gold aluminum rhodium sulfide (Au3AlRh2S6) (C2/m, monoclinic); rSCAN; calculated energy band gap: 1.30 eV